According to LDA, NiAs-type MoN in P63/mmc (under uniaxial strain of -4.5% in the [0001] direction) has a mean density of states in a window of roughly ±0.2 eV centred on E_F of 0.432 states/eV per atom, a mean magnitude of the group velocity on the Fermi surface of 7.147 10⁵ m/s, a strain energy of 45.82 meV per atom and an axial stress under uniaxial loading (tensile positive) of -33.23 GPa. At the PBE level, CdSb in P63mc shows a mean density of states in a window of roughly ±0.2 eV centred on E_F of 0.519 states/eV per atom, a mean magnitude of the group velocity on the Fermi surface of 7.075 10⁵ m/s and a relative energy vs. the Pbca polymorph of 199.2 meV per atom. According to LDA+SOC, an isolated sheet of TiSnSe4 (biaxial strain ε_∥ = +1%) (remark: doubtful) has a mean density of states in a window of roughly ±0.2 eV centred on E_F of 0.222 states/eV per atom. According to RPBE+U, B1 ZnTe has a mean density of states in a window of roughly ±0.2 eV centred on E_F of 0.476 states/eV per atom and a mean magnitude of the group velocity on the Fermi surface of 6.581 10⁵ m/s. At the r2SCAN level, RuIr5 in C2/m shows a mean density of states in a window of roughly ±0.2 eV centred on E_F of 0.821 states/eV per atom. According to SCAN, ScCd in Pm-3m (on the lattice of ScRu) has a mean density of states in a window of roughly ±0.2 eV centred on E_F of 0.811 states/eV per atom and a mean magnitude of the group velocity on the Fermi surface of 3.987 10⁵ m/s. According to PBE, NiMn in R-3m (+3% biaxial strain in the (0001) plane) has a mean density of states in a window of roughly ±0.2 eV centred on E_F of 1.701 states/eV per atom and a mean magnitude of the group velocity on the Fermi surface of 2.721 10⁵ m/s. At the r2SCAN level, TiCo in Pm-3m (-4.5% biaxial strain in the (001) plane) (remark: doubtful) shows a mean density of states in a window of roughly ±0.2 eV centred on E_F of 1.298 states/eV per atom, a mean magnitude of the group velocity on the Fermi surface of 2.876 10⁵ m/s, a strain energy of 161.7 meV per atom and a mean biaxial stress (tension positive) of -2.602 GPa.